Simulation summary

With HSE06, we obtain for a PtTe5(100) slab [P2/m, #10] (5.1 Å thin film) a calculated E_gap of 0.00 eV.
With vdW-DF3-opt2, we obtain for a Sc3BiTe2(001) slab [Immm, #71] (12.4 Å thin film) a calculated E_gap of 0.00 eV.
With HSE06, we obtain for V7WMo4Pd4 [I4mm, #107] a calculated E_gap of 0.00 eV.
With PBEsol+DMFT, we obtain for a PdNiSb(110) slab [F-43m, #216] (6.2 Å thin film) a calculated E_gap of 0.00 eV.
Calculations on an YPdBi2(100) slab [P4/nmm, #129] (9.2 Å thin film) with BLYP yield a calculated E_gap of 0.00 eV.
Calculations on AgSbS2 (silver antimony sulfide) [Pnma, #62] with HSE06 yield a calculated E_gap of 1.95 eV. Experimentally, AgSbS2 (phase not stated) has a band gap of 1.73 eV.
With r2SCAN, we obtain for La3IrPt [C2/m] a calculated E_gap of 0.00 eV.
Calculations on the (001) surface of YFeF6 [Fm-3m] (4.1 Å film) with HISS yield a calculated E_gap of 5.43 eV.